formula & case & method & vacuum level with the adsorbate relative to that of the adsorbate-free surface [eV] \\
\hline
(0001) surface of β-Si3N4 with NH2 and NH coverages of 6.0 and 6.0 nm⁻² & intact adsorbed Si(nPr)(OMe)3, 0.67 nm⁻² coverage & r²SCAN on r²SCAN+rVV10 geometries & -0.30 \\